- amorphous Ga-Zn mixed oxide with a molar Ga-to-Zn ratio of 5:1, Ga atom (neighbours O at 1.81, 1.84, 1.85 and 1.86 Å; nearest metal Ga at 2.82 Å; 2.36 Å from the defect) at an O vacancy holding two H (charge +1; as two H on metals; the missing O was bonded to 2 Ga and 2 Zn; nearest metals Ga at 2.0 Å, Zn at 2.0 Å, Zn at 2.3 Å, Ga at 2.4 Å and Ga at 3.3 Å): HSE06 on r2SCAN geometries (remark: a learned potential made the glass; this form is never the stable one in HSE06) net s spin on the atom (in its PAW sphere) -0.001 electrons, net p spin on the atom (in its PAW sphere) -0.001 electrons, net d spin on the atom (in its PAW sphere) 0.002 electrons